DFT results

1. LaCdSbO [#129], at T = 300 K: DFT (r2SCAN) phonon thermal conductivity along the a axis 2.8 W/(m·K), b-axis lattice thermal conductivity 2.8 W/(m·K), κ<sub>ph</sub> ∥ c 1.7 W/(m·K)
2. CaAu [Cmcm]: DFT (r2SCAN) (remark: without LO-TO splitting) maximum zone-center phonon frequency (no LO-TO splitting) 192 1/cm
3. Y<sub>2</sub>FeC<sub>4</sub> [#72]: DFT (r2SCAN) (remark: without LO-TO splitting) maximum zone-center phonon frequency (no LO-TO splitting) 1328 1/cm
4. Ba<sub>6</sub>TeSe<sub>2</sub>S<sub>3</sub> [#12]: r2SCAN+rVV10 (remark: without LO-TO splitting) maximum zone-center phonon frequency (no LO-TO splitting) 198 1/cm
5. AgBS<sub>2</sub>O<sub>8</sub> [#130]: DFT (r2SCAN) high-frequency relative permittivity 2.78, ionic contribution to the dielectric constant 6.81, refractive index 1.67, refractive index anisotropy (Δn) 0.000, R (below E<sub>g</sub>) 0.062, electronic part of the polarisability (α<sub>el</sub>) 12.2 Å³ per formula unit
6. huntite-type TbAl<sub>3</sub>(BO<sub>3</sub>)<sub>4</sub>, at T = 600 K: DFT (r2SCAN) phonon thermal conductivity along the a axis 5.2 W/(m·K), b-axis lattice thermal conductivity 5.2 W/(m·K), κ<sub>ph</sub> ∥ c 5.0 W/(m·K)
7. BaCr<sub>4</sub>S<sub>7</sub> [#14], at T = 300 K: DFT (r2SCAN) cubic-to-harmonic force ratio in percent at classical thermal displacements 17, Γ<sub>4ph</sub> as a percentage of Γ<sub>total</sub> for heat-carrying phonons 14, Wigner coherence term as a percentage of total κ<sub>L</sub> 21
8. Ag<sub>3</sub>NbSe<sub>4</sub> [#215]: r2SCAN+rVV10 and r2SCAN maximum thickness-shear electromechanical coupling coefficient k² 1.3 %, max. e31,f (clamped film) 0.11 C/m², highest piezoelectric harvester figure of merit 0.22 GPa